Calculated properties

NbWS<sub>3</sub>Se in P3m1 by PBE+D3(BJ) => electronic density of states near the Fermi level (within about 0.2 eV) 0.450 states/eV per atom, direction-averaged ω<sub>p</sub> 2.317 eV, basal-plane Drude plasma energy ħω_p 2.716 eV, ħω_p,c 1.165 eV, orientation-averaged ρλ product 27.43 10⁻¹⁶ Ω m², ρλ figure of merit for basal-plane transport 19.70 10⁻¹⁶ Ω m²
ordered Si<sub>0.5</sub>Ge<sub>2.5</sub>N<sub>4</sub> in Cc by DFT (PBE) => calculated electronic band gap 2.8 eV
WMo<sub>2</sub>N<sub>3</sub> in C2/m, biaxially strained by +2% in the (001) plane by DFT (PBEsol) => cell parameter a 15.02 Å, cell length b 2.885 Å, c 5.614 Å, crystallographic density D<sub>x</sub> 11.41 g cm⁻³, average nearest-neighbour interatomic distance 2.169 Å, shortest W nearest-neighbour distance 2.161 Å
CuSe in P6<sub>3</sub>mc by revPBE (remark: doubtful: it includes the strain energy of another functional's geometry) => formation energy per atom -0.1 eV per atom [experiment: CuSe (α, P63/mmc): formation enthalpy = -39.5 kJ/mol (298.15 K, direct synthesis calorimetry)]
In6O in R-3m by DFT-LDA (remark: doubtful: it includes the strain energy of another functional's geometry) => formation energy per atom -0.2 eV per atom
Zr2TiC3 in P-3m1 by DFT (PBE) => formation energy per atom -0.9 eV per atom
Tl2CdSnTe4 in I-42m, -0.75% uniaxial strain along [110] by DFT (PBE) (remark: doubtful) => electron band mass 0.18 mₑ
Ba<sub>2</sub>ZrSnO<sub>6</sub> in Fm-3m by DFT (PBEsol) (remark: without LO-TO splitting) => highest-frequency Γ mode without LO–TO splitting 771 cm^-1